1. anti-Th3P4-type La4Sb3: r²SCAN+rVV10 La–Sb nearest-neighbor distance 3.22 Å